formula  symmetry  system  lab value  functional  computed E_g [eV]
tetragonal AgCuAl2Se4  I-42m, No. 121  -  -  HSE06 hybrid DFT  1.76
orthorhombic VTiAs2  Pmc2_1, No. 26  -  -  DFT (PBEsol)  0.00
monoclinic HAlSO5  C2/c, No. 15  -  -  mBJ  8.51
rhombohedral tungsten disulphide  R-3m, No. 166  -  WS2 (phase not stated): band gap = 1.4 eV (n-type, approximate value)  optPBE-vdW  0.00
hexagonal La2GaAl2Sb  P-6m2, No. 187  -  -  HSE06 hybrid DFT  0.00
WTi2Si2C5  R3m  -  -  HSE06 hybrid DFT  0.00
monoclinic FePSe  P2_1/c, No. 14  +1.5% uniaxial strain along [001]  -  GAM  0.28
orthorhombic Co2Ag3Ni3  Amm2, No. 38  -  -  HSE03  0.00